First-principles data

| Crystal | Space group | Theory | Remark | ΔE (vs. P2/c phase) [meV per atom] |
|---|---|---|---|---|
| M-YTaO4 | C2/c | DFT (PBE) | doubtful: it includes the strain energy of another functional's geometry | 3.99 |